First-principles data

Formula	Space group	System	Method	Lowest optical phonon frequency at Γ (imaginary shown as negative) [cm⁻¹]
2H-WS2	P63/mmc	-	optB88-vdW	24.23
tetragonal K1 Li1 Te1	P4/nmm, no. 129	biaxial ε$_{∥}$ = +2%, (001) plane	SevenNet-l3i5 (machine-learned potential)	60.56
orthorhombic Al1 Ga1 N5 Sc3	Imm2, no. 44	biaxial ε$_{∥}$ = +0.75%, (010) plane	PBE	53.03
L10 NiZn	-	+1% axial strain in the [110] direction	PBE	205.9
tetragonal C1 N1 Zr2	P4/mmm, no. 123	biaxially strained by +3% in the (100) plane, cell otherwise fixed	PBE	187.4
rhombohedral B1 N2 Sc1	R3m, no. 160	-	PET-OMat-S (machine-learned potential)	-109.0
trigonal ordered Cd$_{0.5}$Hg$_{0.5}$Te	P3m1, no. 156	-0.5% axial strain in the [11$\bar{2}$0] direction	Stillinger-Weber (force field)	45.26
cubic O4 Si1 Ti1	F$\bar{4}$3m, no. 216	-	PBE	25.56